First-principles data

Mg2Pb3S4Se (#44) (+3% biaxial strain in the (001) plane, other dimensions held) was studied in rev-vdW-DF2, where its electron effective mass equals 0.25 m_e. Within LDA, Zr2AsN2 (#139) (at 2 GPa) is found to have a lowest zone-center optical phonon frequency (negative if imaginary) of 44.95 1/cm. MgZnSi2As4 (#82) (-1.2% uniaxial strain along [110]) was studied in PBEsol, where its atomic volume equals 22.3 Å^3/atom. Within PBEsol, chalcopyrite zinc silicon arsenide (-2% biaxial strain in the (001) plane) is found to have a lowest zone-center optical phonon frequency (negative if imaginary) of 68.55 1/cm.